DFT results

BaZnGa [P-6m2] by WC → formation energy per atom -0.3 eV per atom
BaAg2Br8 [I422] by N12-SX → theoretical band gap 0.0 eV
antiperovskite Li<sub>3</sub>SeF by HSE06 → formation energy per atom -2.0 eV per atom
ordered Mg<sub>0.6</sub>Zn<sub>0.4</sub>Se [R-3m] by r2SCAN → orientationally averaged effective hole mass (harmonic average) 0.599 m0
ordered Zn<sub>2</sub>Ta<sub>0.5</sub>Nb<sub>0.5</sub>N<sub>3</sub> [C2] by HISS (remark: without LO-TO splitting) → ω<sub>max</sub>(Γ) 831 1/cm
Li<sub>3</sub>PO<sub>4</sub> [I-42m] by TASK → theoretical band gap 9.0 eV [observed: Li3PO4 (γ, Pnma): band gap = 8.0 eV (single crystal)]
TiAg [Pmma], +2.4% biaxial strain in the (010) plane, other dimensions held by r2SCAN → magnetization M 0.7 μB/atom
LaCuAl<sub>3</sub> [Fmm2] by r2SCAN → V/N 20 Å³ per atom
TiCoCuAl [Pmmm] by PBEsol → formation energy per atom -0.3 eV per atom
Zr<sub>3</sub>Zn [I4/mmm] by PBEsol → theoretical band gap 0.0 eV
H<sub>2</sub>Sb<sub>2</sub>ZrO<sub>6</sub> [P-3m1] by LDA (remark: doubtful: it relaxed to a cell whose proportions differ from the given one's by over 8%) → theoretical min. direct gap 3.381 eV
FePt<sub>5</sub> [Cmmm] by HSE06 → density of electronic states g(E) within roughly 0.2 eV on either side of the Fermi level 0.364 states/eV per atom, spin polarization near the Fermi level -29.52 %, largest single-site spin moment (m<sub>max</sub>) 3.804 μ_B